Calculations on a $\mathrm{Pd_{Pt}}$ center in Al$_{2}$CoPt (P4/mmm, No. 123) (25% Pd-doped) with r²SCAN yield a density of states N(E) averaged over approximately E$_{F}$ ± 0.4 eV of 0.290 states/eV per atom, a DOS spin polarization near E$_{F}$ of 20.24 %, a total spin moment m$_{s}$ of the cell of 3.494 Bohr magnetons and a maximum site-projected spin moment of 1.014 Bohr magnetons. Calculations on Sb substituting for Ge in Si6C5Ge (P1) (1 in 4) with r²SCAN yield a density of states N(E) averaged over approximately E$_{F}$ ± 0.4 eV of 0.093 states/eV per atom.